DFT results

Compound & Case & Theory & Remark & Result \\
\hline
AlH(CH$_{3}$)I(ads) on Al$_{3}$Ta(110) with Al termination & - & r²SCAN+rVV10//rev-vdW-DF2 & the same calculation in rev-vdW-DF2 missed its lab check on binding energies & Gibbs adsorption energy within the harmonic approximation at 200 °C and 10 Pa -0.94 eV; Gibbs adsorption energy within the harmonic approximation at 300 °C and 10 Pa -0.66 eV; Gibbs adsorption energy within the harmonic approximation at 400 °C and 10 Pa -0.39 eV \\
F-decorated O vacancy near the interface of amorphous SiO$_{2}$ on amorphous InGaZnO$_{4}$ & 2.2 Å into the amorphous InGaZnO4 from interface 1 & DFT-r2SCAN & one site in one model; shallow levels aren't counted & thermodynamically stable charge state for all Fermi levels in the gap of amorphous InGaZnO$_{4}$ 1 e \\
clean GaN(0001) with a 2×2 Ga-adatom reconstruction & reaction H2(g) → H* + H* (dissociative adsorption; H goes to the Ga adatom and H to the Ga rest atom) at an adatom and the nearest rest atom (bare Ga and bare Ga), 1.05 nm² cell & r²SCAN+rVV10 & this method missed its lab check on barriers & transition-state energy relative to the adsorbed state 0.32 eV; TS energy vs. separated reactants 0.11 eV; reverse activation barrier E$_{a}$(rev) 1.39 eV; ΔE‡_overall, largest rise from any state to a subsequent one 0.32 eV \\
CH$_{3}$N(CH)N on Pt(111) & - & rev-vdW-DF2 & - & adsorbate net charge from Bader charge analysis -0.09 e; adsorbate-induced work function change, one adsorbate per 1.29 nm² -1.07 eV; highest-frequency harmonic mode of the adsorbate 3085 cm⁻¹ \\